Simulation summary

With r²SCAN+rVV10 on rev-vdW-DF2 geometries, we obtain for an ordered monolayer of the phosphonic acid C11H25O3P (R-PO(OH)2 → RPO3H* + ½ H2, R = undecyl) on bare (110)-oriented NiAl surface (4.33 molecules per nm², 1 per cell) (remark: not checked against measurements) an average reaction energy per adsorbate (uncoated surface and gas as reference, negative = favourable) of -3.24 eV and a substrate work function before coating of 4.90 eV.

With r²SCAN+rVV10 on rev-vdW-DF2 geometries, we obtain for an ordered monolayer of the phosphonic acid C11H25O3P (R-PO(OH)2 → RPO3H* + H*, R = undecyl, H* on a surface anion) on bare (10-10)-oriented AlN surface (3.24 molecules per nm², 1 per cell) (remark: not checked against measurements; protons moved, so the layer isn't quite the equation's product) an average reaction energy per adsorbate (uncoated surface and gas as reference, negative = favourable) of -7.70 eV.

With r²SCAN+rVV10 on rev-vdW-DF2 geometries, we obtain for an ordered monolayer of the carboxylic acid C13H26O2 (R-COOH → RCOO* + ½ H2, R = dodecyl) on bare Ti(0001) (4.49 molecules per nm², 1 per cell) (remark: not checked against measurements; r2SCAN+rVV10's magnetism here may be an artefact; a carboxylate has bent over, and binds through its carbon too; without spin, though the layer may be magnetic) an average reaction energy per adsorbate (uncoated surface and gas as reference, negative = favourable) of -6.33 eV.

Calculations on an ordered monolayer of the alcohol C12H26O (R-OH → RO* + ½ H2, R = dodecyl) on bare TiN(100) (4.48 molecules per nm², 2 per cell) with rev-vdW-DF2 (remark: not checked against measurements) yield an average reaction energy per adsorbate (uncoated surface and gas as reference, negative = favourable) of -2.23 eV, a monolayer formation energy per unit area from the uncoated surface and the gas (negative if favourable) of -10.0 eV/nm² and a substrate work function before coating of 3.19 eV.

Calculations on an ordered monolayer of the amine C8H19N (R-NH2 → RNH2*, R = octyl) on unpassivated (110) face of rutile-structured SnO2 (2.33 molecules per nm², 1 per cell) with rev-vdW-DF2 (remark: not checked against measurements; sensitive to the slab's thickness) yield an average reaction energy per adsorbate (uncoated surface and gas as reference, negative = favourable) of -2.53 eV and a monolayer formation energy per unit area from the uncoated surface and the gas (negative if favourable) of -5.9 eV/nm².

Calculations on an ordered monolayer of the amine C4H11N (R-NH2 → RNH2*, R = butyl) on bare Ni(111) (4.81 molecules per nm², 1 per cell) with r²SCAN+rVV10 on rev-vdW-DF2 geometries (remark: not checked against measurements) yield an average reaction energy per adsorbate (uncoated surface and gas as reference, negative = favourable) of -1.17 eV and a substrate work function before coating of 5.02 eV.

With rev-vdW-DF2, we obtain for an ordered monolayer of the aminosilane C15H33NSi (O-H* + R-SiMe2(NMe2) → O-SiMe2R* + HNMe2, R = undec-10-enyl) on hydroxylated (0001) surface of α-Al2O3 with a bridging OH coverage of 15.3 per nm² (2.56 molecules per nm², 2 per cell) (remark: not checked against measurements) an average reaction energy per adsorbate (uncoated surface and gas as reference, negative = favourable) of -0.94 eV and a monolayer formation energy per unit area from the uncoated surface and the gas (negative if favourable) of -2.4 eV/nm².

With optB88-vdW on rev-vdW-DF2 geometries, we obtain for an ordered monolayer of the carboxylic acid C12H22O2 (R-COOH → RCOO* + H*, R = undec-10-enyl, H* on a surface anion) on bare (10-10)-oriented GaN surface (4.06 molecules per nm², 2 per cell) (remark: not checked against measurements) an average reaction energy per adsorbate (uncoated surface and gas as reference, negative = favourable) of -4.33 eV.

Calculations on an ordered monolayer of the thiol C11H24S (R-SH → RS* + ½ H2, R = undecyl) on bare Ir(111) substrate (4.49 molecules per nm², 2 per cell) with BEEF-vdW on rev-vdW-DF2 geometries (remark: not checked against measurements; a thicker slab probably binds a little more strongly) yield an average reaction energy per adsorbate (uncoated surface and gas as reference, negative = favourable) of -2.00 eV.

With rev-vdW-DF2, we obtain for an ordered monolayer of the amine C8H19N (R-NH2 → RNH2*, R = octyl) on uncoated wurtzite-phase ZnO (10-10) (4.47 molecules per nm², 3 per cell) (remark: not checked against measurements) an average reaction energy per adsorbate (uncoated surface and gas as reference, negative = favourable) of -1.87 eV and a monolayer formation energy per unit area from the uncoated surface and the gas (negative if favourable) of -8.4 eV/nm².

Calculations on an ordered monolayer of the thiol C6H5F9S (R-SH → RS* + ½ H2, R = 1H,1H,2H,2H-perfluorohexyl) on bare (110)-oriented RuAl surface (3.19 molecules per nm², 2 per cell) with optB88-vdW on rev-vdW-DF2 geometries (remark: not checked against measurements; r2SCAN+rVV10's magnetism here may be an artefact) yield an average reaction energy per adsorbate (uncoated surface and gas as reference, negative = favourable) of -2.83 eV.

With optB88-vdW on rev-vdW-DF2 geometries, we obtain for an ordered monolayer of the phosphonic acid C12H27O3P (R-PO(OH)2 → RPO3H* + ½ H2, R = dodecyl) on bare (100)-oriented ZrN surface (3.82 molecules per nm², 2 per cell) (remark: not checked against measurements) an average reaction energy per adsorbate (uncoated surface and gas as reference, negative = favourable) of -5.44 eV.

With optB88-vdW on rev-vdW-DF2 geometries, we obtain for an ordered monolayer of the thiol C8H18S (R-SH → RS* + ½ H2, R = octyl) on bare Nb(110) substrate (4.34 molecules per nm², 1 per cell) (remark: not checked against measurements) an average reaction energy per adsorbate (uncoated surface and gas as reference, negative = favourable) of -3.54 eV.

Calculations on an ordered monolayer of the phosphonic acid C8H19O3P (R-PO(OH)2 → RPO3H* + H*, R = octyl, H* on a surface anion) on bare MgO(100) (3.79 molecules per nm², 1 per cell) with BEEF-vdW on rev-vdW-DF2 geometries (remark: not checked against measurements) yield an average reaction energy per adsorbate (uncoated surface and gas as reference, negative = favourable) of -2.22 eV.

Calculations on an ordered monolayer of the carboxylic acid C7H5F9O2 (R-COOH → RCOO* + ½ H2, R = 1H,1H,2H,2H-perfluorohexyl) on bare Pt(111) substrate (2.5 molecules per nm², 1 per cell) with optB88-vdW on rev-vdW-DF2 geometries (remark: not checked against measurements) yield an average reaction energy per adsorbate (uncoated surface and gas as reference, negative = favourable) of -0.98 eV.

Calculations on an ordered monolayer of the amine C10H6F17N (R-NH2 → RNH2*, R = 1H,1H,2H,2H-perfluorodecyl) on bare Cu(100) substrate (3.16 molecules per nm², 1 per cell) with r²SCAN+rVV10 on rev-vdW-DF2 geometries (remark: not checked against measurements) yield an average reaction energy per adsorbate (uncoated surface and gas as reference, negative = favourable) of -1.82 eV and a substrate work function before coating of 4.66 eV.

Calculations on an ordered monolayer of the alkyne C6H10 (R-C≡CH → RCC* + ½ H2, R = butyl) on bare Al(111) substrate (4.15 molecules per nm², 2 per cell) with BEEF-vdW on rev-vdW-DF2 geometries (remark: not checked against measurements; a thicker slab binds a little more weakly) yield an average reaction energy per adsorbate (uncoated surface and gas as reference, negative = favourable) of -0.62 eV.

Calculations on an ordered monolayer of the carboxylic acid C13H26O2 (R-COOH → RCOO* + ½ H2, R = dodecyl) on bare WC(0001), ending in W (3.9 molecules per nm², 2 per cell) with optB88-vdW on rev-vdW-DF2 geometries (remark: not checked against measurements; a carboxylate has bent over, and binds through its carbon too) yield an average reaction energy per adsorbate (uncoated surface and gas as reference, negative = favourable) of -3.30 eV.

Calculations on an ordered monolayer of the carboxylic acid C13H26O2 (R-COOH → RCOO* + ½ H2, R = dodecyl) on bare Ru(10-10) substrate (3.49 molecules per nm², 2 per cell) with r²SCAN+rVV10 on rev-vdW-DF2 geometries (remark: not checked against measurements) yield an average reaction energy per adsorbate (uncoated surface and gas as reference, negative = favourable) of -2.87 eV and a substrate work function before coating of 4.83 eV.

Calculations on an ordered monolayer of the amine C4H11N (R-NH2 → RNH2*, R = butyl) on bare Pd(111) (4.36 molecules per nm², 2 per cell) with BEEF-vdW on rev-vdW-DF2 geometries (remark: not checked against measurements; r2SCAN+rVV10's magnetism here may be an artefact) yield an average reaction energy per adsorbate (uncoated surface and gas as reference, negative = favourable) of -0.64 eV and a substrate work function before coating of 5.47 eV.

Calculations on an ordered monolayer of the thiol C2H6S (R-SH → RS* + H*, R = ethyl, H* on a surface anion) on unpassivated (110) face of rutile-structured TiO2 (5.23 molecules per nm², 2 per cell) with r²SCAN+rVV10 on rev-vdW-DF2 geometries (remark: not checked against measurements; sensitive to the slab's thickness; not every molecule is bonded to the surface; protons moved, so the layer isn't quite the equation's product) yield an average reaction energy per adsorbate (uncoated surface and gas as reference, negative = favourable) of -0.84 eV.

Calculations on an ordered monolayer of the phosphonic acid C7H9O3P (R-PO(OH)2 → RPO3H* + H*, R = benzyl, H* on a surface anion) on bare monoclinic HfO2(001) (3.79 molecules per nm², 2 per cell) with r²SCAN+rVV10 on rev-vdW-DF2 geometries (remark: not checked against measurements; the surface may rebuild to a lower form; includes a rearrangement of the surface) yield an average reaction energy per adsorbate (uncoated surface and gas as reference, negative = favourable) of -4.12 eV.

With r²SCAN+rVV10 on rev-vdW-DF2 geometries, we obtain for an ordered monolayer of the carboxylic acid C12H25NO2 (R-COOH → RCOO* + ½ H2, R = 11-aminoundecyl) on bare Au(111) substrate (4.58 molecules per nm², 1 per cell) (remark: not checked against measurements; without the herringbone reconstruction) an average reaction energy per adsorbate (uncoated surface and gas as reference, negative = favourable) of -0.78 eV and a substrate work function before coating of 5.25 eV.

With r²SCAN+rVV10 on rev-vdW-DF2 geometries, we obtain for an ordered monolayer of the carboxylic acid C13H10O2 (R-COOH → RCOO* + ½ H2, R = biphenyl-4-yl) on bare Rh(111) substrate (4.6 molecules per nm², 2 per cell) (remark: not checked against measurements) an average reaction energy per adsorbate (uncoated surface and gas as reference, negative = favourable) of -1.74 eV and a substrate work function before coating of 5.25 eV.

With optB88-vdW on rev-vdW-DF2 geometries, we obtain for an ordered monolayer of the amine C4H11N (R-NH2 → RNH2*, R = butyl) on clean β-Ga2O3 (010) surface (1.46 molecules per nm², 1 per cell) (remark: not checked against measurements; the uncoated surface has a lower, rebuilt form) an average reaction energy per adsorbate (uncoated surface and gas as reference, negative = favourable) of -2.45 eV.

Calculations on an ordered monolayer of the thiol C11H25NS (R-SH → RS* + ½ H2, R = 11-aminoundecyl) on bare Ag(111) substrate (3.97 molecules per nm², 2 per cell) with r²SCAN+rVV10 on rev-vdW-DF2 geometries (remark: not checked against measurements; without the metal adatoms that real thiolates bind) yield an average reaction energy per adsorbate (uncoated surface and gas as reference, negative = favourable) of -1.85 eV.

Calculations on an ordered monolayer of the phosphonic acid C12H24F3O3P (R-PO(OH)2 → RPO3H* + ½ H2, R = 12,12,12-trifluorododecyl) on bare Co(0001) substrate (4.76 molecules per nm², 1 per cell) with optB88-vdW on rev-vdW-DF2 geometries (remark: not checked against measurements) yield an average reaction energy per adsorbate (uncoated surface and gas as reference, negative = favourable) of -3.15 eV.

Calculations on an ordered monolayer of the phosphonic acid C18H39O3P (R-PO(OH)2 → RPO3H* + ½ H2, R = octadecyl) on bare CoSi2(111), ending in a Si-Co-Si trilayer (4.1 molecules per nm², 2 per cell) with BEEF-vdW on rev-vdW-DF2 geometries (remark: not checked against measurements; a proton has passed between the heads, so the equation gives their average form; includes a rearrangement of the surface) yield an average reaction energy per adsorbate (uncoated surface and gas as reference, negative = favourable) of -2.88 eV.

Calculations on an ordered monolayer of the sulfonic acid C6H6O3S (R-SO3H → RSO3* + H*, R = phenyl, H* on a surface anion) on unpassivated (110) face of rutile-structured GeO2 (2.8 molecules per nm², 1 per cell) with optB88-vdW on rev-vdW-DF2 geometries (remark: not checked against measurements; sensitive to the slab's thickness) yield an average reaction energy per adsorbate (uncoated surface and gas as reference, negative = favourable) of -2.81 eV.

Calculations on an ordered monolayer of the carboxylic acid C5H10O2 (R-COOH → RCOO* + H*, R = butyl, H* on a surface anion) on bare tetragonal SrTiO3(001), TiO2-ended (4.95 molecules per nm², 3 per cell) with rev-vdW-DF2 (remark: not checked against measurements) yield an average reaction energy per adsorbate (uncoated surface and gas as reference, negative = favourable) of -1.98 eV and a monolayer formation energy per unit area from the uncoated surface and the gas (negative if favourable) of -9.8 eV/nm².